## Ta4Au (space group Fmmm), +1.6% biaxial strain in the (001) plane
GGA-PBEsol results
atomic volume: 17.7 Å3/atom

## hexagonal URhIn (space group P-62m, no. 189), (0001) in-plane biaxial strain of +1%
PBEsol+SOC results
magnetization M: 0.49 μ_B/atom